First-principles data

* Tl2HfBr2I4 (C2/m, #12): LDA directionally averaged hole effective mass (harmonic mean) 0.704 m_0
* Rb3Tl2InO6 (C2/m, #12): LDA (remark: doubtful) directionally averaged hole effective mass (harmonic mean) 1.579 m_0
* Ba2AlGa3O8 (P1, #1): HSE directionally averaged hole effective mass (harmonic mean) 1.784 m_0, G_Hill 33.78 GPa, modulus of elasticity (Hill average) 88.43 GPa, Γ-point frequency of the computational cell's topmost phonon branch 867.9 cm^-1, ΔE_mix vs. Ama2 BaAl2O4 and Ama2 BaGa2O4 2.522 meV atom⁻¹, Poisson's ratio (Hill) 0.309
* AgAuGa2Se4 (I-4, #82): HISS+SOC directionally averaged hole effective mass (harmonic mean) 0.251 m_0
* Cs5RbCl2Br4 (C2/m): GGA-PBEsol (remark: doubtful) directionally averaged hole effective mass (harmonic mean) 1.623 m_0
* RbSe3Br (R3m, #160): r²SCAN (remark: doubtful) directionally averaged hole effective mass (harmonic mean) 2.509 m_0
* MgInGaHfO6 (R3): AK13 directionally averaged hole effective mass (harmonic mean) 2.563 m_0
* Fr2MnI2Cl4 (I4/mmm): HSE directionally averaged hole effective mass (harmonic mean) 0.544 m_0, largest single-site spin moment (m_max) 3.734 μB
* CoSnCl2F4 (P-1, #2): GGA-PBEsol (remark: doubtful: the gap is so narrow that the bands may be inverted) directionally averaged hole effective mass (harmonic mean) 7.827 m_0
* Zn4SSe2Te (Cm, #8): GGA-PBEsol directionally averaged hole effective mass (harmonic mean) 0.240 m_0, G_Hill 28.64 GPa, modulus of elasticity (Hill average) 74.67 GPa, Poisson's ratio (Hill) 0.304, polycrystalline P-wave velocity 4.389 km/s, vt (polycrystal) 2.330 km/s
* AuAlSe2 (P-4m2, #115): r2SCAN+rVV10 (remark: doubtful: the gap is so narrow that the bands may be inverted) directionally averaged hole effective mass (harmonic mean) 0.141 m_0
* In6AlP4As3 (R3m, #160): AK13 directionally averaged hole effective mass (harmonic mean) 0.276 m_0